Task: estimate the HSE06 hybrid DFT result for a neutral Ti vacancy (3-fold site) in Ti8CN4 in R-3m (26-atom cell, from the pure elements) (remark: doubtful: it includes the strain energy of another functional's geometry).
Answer: defect formation energy 2.71 eV

Q: What does HISS give for tetragonal Y₄FeZn₃ in P4/mmm, #123 (remark: doubtful: the cells may be in different spin or electronic states, so their differences needn't come from the stated change)?
A: The density of states within about 0.4 eV of the Fermi energy is 0.536 states/eV per atom, the spin polarization near the Fermi level is 1.16 % and the largest atomic spin magnetic moment is 3.470 Bohr magnetons.

Task: estimate the MACE-MPA-0 (machine-learned potential) result for Mo substituting for Os in GdOs2Si2 in I4/mmm (1 in 10).
Answer: substitution energy 1.09 eV

Q: What does SOGGA give for a neutral B vacancy (V(B)) in orthorhombic PbGaBO₄ in Pnma, #62 (28-atom cell, from the pure elements) (remark: doubtful: it includes the strain energy of another functional's geometry)?
A: The defect formation energy is 10.51 eV.

Task: estimate the r2SCAN meta-GGA result for O substituting for F (site 1 of 3) in a sheet of In3SeF7 (1 in 21).
Answer: substitution energy 3.26 eV

Q: What does r2SCAN meta-GGA give for a neutral Hf vacancy (V(Hf)) (site 1 of 2) in orthorhombic Hf₂NbSiC₄ in Pmc2₁, #26 (32-atom cell)?
A: The average outward movement of the atoms coordinating the defect site is 0.127 Å and the largest displacement of a host atom is 0.181 Å.

Q: What does DFT-LDA give for Cd replacing Co (Cd(Co)) in tetragonal Co₂ZrSi₂ in I4/mmm, #139 (25% Cd)?
A: The density of states within about 0.4 eV of the Fermi energy is 0.615 states/eV per atom.

Task: estimate the GGA-PBEsol result for Ge replacing Si (Ge(Si)) in orthorhombic V₄C₂Si in Cmcm, #63 (1 in 6).
Answer: substitution energy 0.45 eV